Computed values

crystal & space group & system & functional & remark & result \\
\hline
BaZnNiGa & R3m, No. 160 & - & r2SCAN+rVV10 & - & DOS within ~0.2 eV of EF 0.604 states/eV per atom; average electron speed at the Fermi level 4.287 10⁵ m/s; isotropically averaged Drude plasma energy 4.242 eV; intraband plasma energy for polarisation parallel to the basal plane 4.951 eV; c-axis unscreened plasma energy 2.228 eV; bulk resistivity × MFP, directional mean 16.27 10⁻¹⁶ Ω m² \\
Cu3S2 & R32, No. 155 & in the Pd3S2 lattice & r2SCAN meta-GGA & - & DOS within ~0.2 eV of EF 1.048 states/eV per atom \\
YAgCuSi2 & I-4m2, No. 119 & - & DFT (PBEsol) & - & DOS within ~0.2 eV of EF 0.209 states/eV per atom; G_VRH 68.17 GPa; Hill-averaged Young's modulus 171.9 GPa; elastic stiffness coefficient c11 192.1 GPa; elastic stiffness coefficient c12 68.24 GPa; elastic stiffness coefficient c13 87.40 GPa \\
Ag2SnSb2 & R-3m, No. 166 & - & HSE06 hybrid DFT & - & DOS within ~0.2 eV of EF 0.425 states/eV per atom \\
TiRu2RhAl2 & Cmmm, No. 65 & - & r2SCAN+rVV10 & - & DOS within ~0.2 eV of EF 0.351 states/eV per atom \\
Ca2Cu2AsSb & P-6m2, No. 187 & biaxially strained by +2.4% in the (10-10) plane, cell otherwise fixed & r2SCAN meta-GGA & - & DOS within ~0.2 eV of EF 0.123 states/eV per atom; strain energy 10.69 meV per atom; average in-plane stress (tensile positive) 3.124 GPa \\
CdV4GaC2 & P-6m2 & - & DFT (PBEsol) & - & DOS within ~0.2 eV of EF 0.479 states/eV per atom; G_VRH 115.7 GPa; Hill-averaged Young's modulus 284.2 GPa; elastic stiffness coefficient c11 348.7 GPa; elastic stiffness coefficient c12 83.90 GPa; elastic stiffness coefficient c13 103.3 GPa \\
Co2AlSi2 & P-3m1 & -0.75% biaxial strain in the (10-10) plane & HSE06 hybrid DFT & - & DOS within ~0.2 eV of EF 0.220 states/eV per atom; strain energy 1.928 meV per atom; average in-plane stress (tensile positive) -3.519 GPa \\
LaYCo & Immm, No. 71 & P = 8 GPa & r2SCAN-L & doubtful: the average over energy may be far from the value at the Fermi level itself, and can even change the other way & DOS within ~0.2 eV of EF 0.889 states/eV per atom \\
Ti3SSe5 & P3m1, No. 156 & - & optB88-vdW & - & DOS within ~0.2 eV of EF 0.327 states/eV per atom \\
BaNi2P4 & I4/mmm & - & HSE06 hybrid DFT & - & DOS within ~0.2 eV of EF 0.283 states/eV per atom \\
NiSnIn & Imma, No. 74 & - & DFT-LDA & - & DOS within ~0.2 eV of EF 0.477 states/eV per atom \\
CoTe5 & P2/m, No. 10 & P = 1 GPa & r2SCAN meta-GGA & - & DOS within ~0.2 eV of EF 0.501 states/eV per atom \\
V2AlC & R3m, No. 160 & - & HSE06 hybrid DFT & - & DOS within ~0.2 eV of EF 0.419 states/eV per atom; average electron speed at the Fermi level 4.258 10⁵ m/s \\
Y4Au3Li & P4/mmm, No. 123 & (001)-plane biaxial strain: +2.4% & DFT-LDA & - & DOS within ~0.2 eV of EF 0.764 states/eV per atom; strain energy 9.876 meV per atom; average in-plane stress (tensile positive) 2.968 GPa \\
Hf2ZrSe4Te2 & P3m1, No. 156 & P = 1 GPa & LAK & - & DOS within ~0.2 eV of EF 0.143 states/eV per atom \\